Crystal, Symmetry, Theory, Remark, ΔEf [eV atom⁻¹]
tetragonal intermetallic Mg2YPd2, I4/mmm, SevenNet-0 (machine-learned potential), -, -0.66
AgH4MoNSe4, I-4, MS2, doubtful: it includes the strain energy of another functional's geometry, -0.27
LiAlPb2O6, R3, AM05, -, -1.52
cubic K6OTe2, Fm-3m, MS0, -, -1.11
monoclinic Au2ZnSiSe2S2, C2, MACE-MPA-0 (machine-learned potential), doubtful: it relaxed to a cell whose proportions differ from the given one's by over 8%, -0.32
rhombohedral gallium scandium oxide Ga3ScO6, R-3, r2SCAN+D3(BJ)-ATM, -, -2.41
trigonal In2H2IBr3, P3m1, optB88-vdW, -, -0.44
Rh2AgZn3, P4/mmm, HSE06, -, -0.44